DFT results

According to r2SCAN with independent particles and G0W0's gap, CaMgSi (calcium magnesium silicide) [P4/nmm, no. 129] (remark: on G0W0's gap) has a limiting solar efficiency of a film 500 nm thick of 18.1 % and an absorption coefficient at 1064 nm of 4.28 per μm.